With r2SCAN meta-GGA, we obtain for trigonal WCoP8 (space group P-31c, No. 163) a reflectance (450 nm) of 47 %, a reflectance (550 nm) of 48 %, a reflectance (633 nm) of 50 % and a reflectance (650 nm) of 50 %.
With r2SCAN meta-GGA, we obtain for hexagonal YAgIn (space group P6_3/mmc, No. 194) a mean Bader basin volume (Y) of 17.2 Å³, a mean Bader basin volume (Ag) of 26.0 Å³ and a mean Bader basin volume (In) of 27.3 Å³.
With r2SCAN meta-GGA, we obtain for VPd2Au2 (space group I4/mmm) a permittivity at 633 nm (ε1) of -8.9 and a permittivity at 633 nm (ε2) of 23.
With r2SCAN meta-GGA, we obtain for tetragonal MnCu3 (space group I4/mmm, No. 139) a largest spin moment within a sphere of 3.91 μB.